With DFT (r2SCAN), we obtain for orthorhombic ScZrF7 (#65) an energy above competing phases of 44 meV/atom.
With DFT (r2SCAN), we obtain for orthorhombic NdRhCuGe2 (#67) an energy above competing phases of 23 meV/atom and a states at Fermi level of 0.36 per eV per atom.